DFT results

amorphous SiO2 surface with an OH density of 4.1 nm⁻², reaction O-H* + MoOCl4 → O-MoOCl3* + HCl, 1.45 nm² supercell | r2SCAN+rVV10 (remark: one patch of a glass that a learned potential made; the slab has a lower form) | product-state length of the newly formed Mo–O bond: 1.91 Å